First-principles data

r2SCAN meta-GGA predicts that Zn solute atom in the [001]-tilt Σ5 (310) symmetric grain boundary of bcc W (one solute atom per 0.79 nm²) (remark: this method missed its lab check) has a min E_seg vs. substitutional solute in bulk W (E_seg < 0: segregation favored) of -0.61 eV.